Calculated properties

Compound; Case; Method; Remark; Electric quadrupole interaction constant C_Q(⁶⁷Zn) [MHz]; η (EFG)
a-InGaZnO4 (low density, 5.53 g/cc); Zn atom (bonded to 5 O at 1.93 to 2.45 Å), no defects, quench #5; r2SCAN; "such values missed their lab check; a learned potential made the glass"; -32.1; 0.43